{"formula": "Co4Ge2HfSi2Zr", "sg": "Amm2, #38", "xc": "MACE-MPA-0 (machine-learned potential)", "formation energy [eV/atom]": -0.6}
{"formula": "LuO16ScTa4Y2", "sg": "C2, #5", "xc": "PBE", "remark": "doubtful: it includes the strain energy of another functional's geometry", "formation energy [eV/atom]": -3.3}